DFT results

OFR2 run on Sr2Mg2SiGe in P21/m finished: D(E) averaged from about 0.4 eV below to about 0.4 eV above EF = 0.118 states/eV per atom